Simulation summary

1. Sr₂Y₂O₅ (P1̄, no. 2): r2SCAN formation energy -3.38 eV/atom
2. C₃Sb₅As (C2/m, no. 12): r2SCAN+rVV10 formation energy 0.01 eV/atom
3. MgNiO₂ (Pnnm, no. 58): r2SCAN+U bulk modulus K 185 GPa
4. PdSnGe (C2/m, no. 12): r2SCAN average volume per atom 21.0 A^3/atom
5. Au₂Sn₃S₄ (R3̄m, no. 166), (101̄1) face: r2SCAN+rVV10 (remark: perhaps lowered by a distortion) surface energy per unit area 0.26 J/m^2
6. Ag₃RuCl₆ (Pna2₁, no. 33): r2SCAN+rVV10 formation energy -0.71 eV/atom
7. VZnC (P1): r2SCAN (remark: the magnetic order is undecided) maximum magnetic moment on an individual atom 2.47 μ_B, magnetization 0.00 T, magnitude of the spin polarization at the Fermi level 2 %, ferromagnetic stabilization energy relative to the lowest competing magnetic order 0.0 meV per magnetic atom
8. ZnFeAl₂Te₆ (P1̄, no. 2): r2SCAN+rVV10 (remark: the magnetic order is undecided) maximum magnetic moment on an individual atom 2.84 μ_B, magnetization 0.01 T, magnitude of the spin polarization at the Fermi level 0.00 %, ferromagnetic stabilization energy relative to the lowest competing magnetic order -4 meV per magnetic atom
9. Pt3HgCd2 (Cmmm): HSE06 calculated bandgap energy 0.00 eV
10. Sr3SnOSe4 (Cmc21): r2SCAN mass per unit volume 4.83 g/cm3, formation energy with respect to competing phases 47 meV atom⁻¹, cohesive energy (E_coh) 4.32 eV/atom
11. Hf2Co3As (P63/mmc), double counting: fixed, bands: pbesol, kelvin: 600: PBEsol+DMFT at 600 K with a fixed double counting, paramagnetic calculated paramagnetic-phase band gap from dynamical mean-field theory 0.0 eV, DMFT quasiparticle mass enhancement m*/m_b 1.25, linear specific-heat coefficient γ (DMFT, per f.u.) 9.6 mJ/(mol K²), max. long-lived local moment m_z (DMFT, PM phase) 0.13 μ_B, largest unscreened (instantaneous) local moment along one axis within DMFT 1.44 μ_B
12. YZrFe₃Al (P6₃mc, no. 186): r2SCAN magnetic moment 0.00 Bohr magnetons per atom
13. FeO (iron(II) oxide) (P4₂/mmc, no. 131): r2SCAN+U largest altermagnetic band splitting 1.97 eV, average altermagnetic spin splitting 0.636 eV, stabilization energy of the best altermagnetic state over the best non-altermagnetic state 3.3 meV per magnetic atom
14. CaGaSb₂ (P1, no. 1): the learned potential PET-MAD, at its own relaxed structure and not DFT's volume V after geometry optimisation with a machine-learned force field 30.09 A^3/atom, MLIP formation energy (MLIP-relaxed structures) -0.516 eV/atom, energy relative to competing phases from a machine-learning potential at its own optimized geometries 158 meV atom⁻¹
15. Mn₂CrSbS₆ (I2₁2₁2₁, no. 24): r2SCAN+rVV10 magnetic moment 1.10 Bohr magnetons per atom
16. NiCoMnMo₄B₇N₇Se₂S₆Cl₆ (P3, no. 143): r2SCAN+rVV10 formation energy -1.18 eV/atom
17. CsClO₄ (cesium perchlorate) (P4/n, no. 85): r2SCAN magnetic moment 0.00 Bohr magnetons per atom
18. Ni2WO6 (P-1): r2SCAN+U (remark: the magnetic order is undecided) magnetic moment 0.11 Bohr magnetons per atom
19. Zn₄BeTe₅ (R3m, no. 160): HSE06+D3 calculated bandgap energy 2.69 eV
20. Pb₂TiO₃ (Cmcm, no. 63): r2SCAN+U+rVV10 formation energy -1.85 eV/atom
21. Sc₃O₅ (C2/c, no. 15): r2SCAN formation energy -3.49 eV/atom
22. BNO₄ (Cc, no. 9): HSE06 calculated bandgap energy 3.70 eV
23. YCoMnO₅ (P1̄, no. 2): r2SCAN+U (remark: the magnetic order is undecided) maximum magnetic moment on an individual atom 2.62 μ_B, magnetization 0.19 T, ferromagnetic stabilization energy relative to the lowest competing magnetic order -1 meV per magnetic atom
24. SrRu₂S₅ (Pca2₁, no. 29): r2SCAN magnetic moment 0.00 Bohr magnetons per atom